Simulation summary

α-Al2O3 [R-3c], C on O's site, charge 0, spin 1, about C2 symmetry, nucleus: Al with 5 O at 1.86 to 1.99 Å and 1 C at 1.94 Å, 1.94 Å from the atom with the most spin, mean of 2 alike / r2SCAN on HSE06 geometries (remark: the isotropic part lacks core polarization) / isotropic ²⁷Al HFCC: -2.01 MHz / axial hyperfine coupling constant b of ²⁷Al with A∥ = a + 2b: 3.21 MHz
wurtzite AlN [P63mc], interstitial N, charge -2, spin 1/2, about Cs symmetry, nucleus: Al with 5 N at 1.92 to 2.06 Å, 1.97 Å from the atom with the most spin / DD-PBE0 on HSE06 geometries (remark: this charge is never the stable one; the isotropic part lacks core polarization) / isotropic ²⁷Al HFCC: 7.29 MHz / axial hyperfine coupling constant b of ²⁷Al with A∥ = a + 2b: 4.96 MHz